First-principles data

[rev-vdW-DF2] HBr phase III, biaxially strained by +2.4% in the (001) plane, cell otherwise fixed: electron effective mass = 0.38 m_e
[r2SCAN+D4] C₃₀H₃₆Br₂N₂O₄ (P1̄), P = 1.5 GPa: electron effective mass = 3.15 m_e
[vdW-DF-cx] ZnCdMg₂S₄ (Cm): electron effective mass = 0.19 m_e
[DFT-PBEsol] InScK₂O₄ (P6̄m2), biaxially strained by +2% in the (0001) plane, cell otherwise fixed: electron effective mass = 0.48 m_e
[optB88-vdW] SnSr₂O₄ (P2₁/c): electron effective mass = 0.40 m_e
[DFT-PBEsol] Cu2ZnSiS4 (Pc), -4.5% biaxial strain in the (001) plane, other dimensions held (remark: doubtful): electron effective mass = 0.38 m_e
[GLLB-SC] C₆Al₂Cl₁₀N₂S₄ (P1̄), P = 0.5 GPa (remark: doubtful): electron effective mass = 2.52 m_e
[DFT-PBEsol] AuSr₂LiO₄ (P4/mmm), +1% (001) biaxial strain: electron effective mass = 1.02 m_e
[DFT-r2SCAN] HfBaAsPO₈ (Cm) (remark: doubtful): electron effective mass = 1.60 m_e
[r2SCAN+D3(BJ)] Zr₂Hf₂S₇Se (P3m1): electron effective mass = 0.69 m_e
[r2SCAN+D3(BJ)] GaCuMg₂Se₄ (I4̄): electron effective mass = 0.18 m_e
[MGGAC] MoSbF₆ (R3̄): electron effective mass = 0.82 m_e
[DFT-r2SCAN] CaSrRb₂AsP (Pm), uniaxially strained by -1.5% along [100]: electron effective mass = 0.27 m_e
[DFT-r2SCAN] BiLaZn₂O₆ (R3̄): electron effective mass = 0.49 m_e
[DFT-PBEsol] GaAgS₂ (R3̄m), +2.25% shear, axes [112̄0] and [11̄00]: electron effective mass = 0.30 m_e
[r2SCAN+rVV10] SiAsS3 (C2/m): electron effective mass = 0.70 m_e
[DFT-HSE06] cotunnite (PbCl₂), +1.5% shear, axes [010] and [100]: electron effective mass = 0.91 m_e
[PBEsol+D3] KIBr₂ (R3̄m): electron effective mass = 0.72 m_e
[DFT-r2SCAN] RuMn₂C₆N₆ (P3̄1m): electron effective mass = 1.22 m_e
[DFT-PBEsol] ZrGe2Si3N8 (Pm): electron effective mass = 0.49 m_e
[DFT-r2SCAN] VNa₂KSe₄ (I4̄2m): electron effective mass = 1.11 m_e
[DFT-r2SCAN] PdCs₂S₂ (Immm) (remark: doubtful): electron effective mass = 1.43 m_e
[MS0] Bi₂Au₃KRb₂ (R3̄m): electron effective mass = 0.36 m_e
[DFT-r2SCAN] ZnMgO₂ (C2/m), biaxially strained by +3% in the (001) plane, cell otherwise fixed: electron effective mass = 0.28 m_e